First-principles data

## ordered PbZr$_{0.5}$Ti$_{0.5}$O$_{3}$ (R3m), hafnium dopant on a zirconium site (HfZr), using elemental reference phases for the atomic chemical potentials
rev-vdW-DF2 with HSE06 band edges results
remark: not checked against measurements
defect formation energy with E$_{F}$ halfway between the VBM and CBM: -0.15 eV
most stable charge state with the Fermi level at midgap: 0.00 e

## GaN (P6$_{3}$mc), ordered substitutional alloy with In occupying 1/2 of the Ga sites, wurtzite phase, neutral GaInN$_{2}$ cell with P3m1 symmetry, In ordered in complete (0001) layers, under uniaxial tensile stress along [0001]
DFT (r2SCAN) results
interatomic distance of the most elongated In-N neighbor pair at 12.5% strain in tension: 2.423 Å
interatomic distance of the most elongated In-N neighbor pair at 15% strain in tension: 2.540 Å
interatomic distance of the most elongated In-N neighbor pair at 16.2% strain in tension: 2.605 Å
interatomic distance of the most elongated In-N neighbor pair at 17.5% strain in tension: 2.682 Å

## w-CoO(0001) with a bridging OH density of 5.7 × 10¹⁴ cm⁻² (Co native oxide model), MoCl5 adsorbed on a full inhibitor layer of acetic acid (bound by AcOH + OH* → C2H3O2* + H2O; 5.7 per nm²), A = 1.40 nm², P = 10 Pa
transition-state theory on HSE06-D3(BJ)//r²SCAN+rVV10 results
remark: not checked against measurements; its electronic state is in doubt; the adsorbed precursor is ionized, so this holds only at about one per cell; with estimated vibrations
log₁₀ of the equilibrium fractional surface coverage of the undissociated molecule at 400 °C, reactions excluded: -10.1

## gaseous CaS, name: calcium monosulfide
ωB97M-V//ωB97X-D3(BJ) results
positive-ion energy change on relaxing from the neutral's geometry: -0.20 eV
energy of the optimised anion relative to the vertically formed anion: -0.10 eV

## gaseous Hf(CH2Ph)Cl3⁻, doublet, rearranged, anion of: (benzyl)trichlorohafnium
ωB97X-D3(BJ) results
minimum interatomic separation between Hf and C: 2.273 Å
minimum interatomic separation between Hf and Cl: 2.401 Å

## dissociation of adsorbed CH$_{3}$CNCH$_{3}$ into adsorbed CH$_{3}$NCCH$_{2}$ and H on Cu(111)
harmonic transition-state theory on optB88-vdW//rev-vdW-DF2 results
remark: the same calculation in rev-vdW-DF2 missed its lab check on barriers
decadic logarithm of the forward rate coefficient in s⁻¹ at 200 °C: -3.1
decadic logarithm of the forward rate coefficient in s⁻¹ at 300 °C: -0.4
decadic logarithm of the forward rate coefficient in s⁻¹ at 400 °C: 1.4
log10 of the reverse rate coefficient in s⁻¹ per surface site at 300 °C, for unit coverages of the reacting species: 7.2

## dissociative electron ionisation of an isolated RuClBr$_{3}$ molecule into RuClBr$_{2}$⁺, atomic bromine and 2 outgoing electrons
ωB97M-V//ωB97X-D3(BJ) results
remark: not checked against measurements; a ground state's spin is unsure
E$_{th}$ (thermochemical, 0 K): 11.27 eV

## an extra In atom in silicon-rich hydrogenated amorphous silicon nitride (SiN:H) with 13% H, charge 0, mean over cells' lowest sites
DFT (r2SCAN) results
remark: not checked against measurements; the glass is a bond-switching model; charge or spin leaves the guest in some cells
solution energy relative to bulk In: 1.65 eV
solution energy relative to a free In atom: -0.74 eV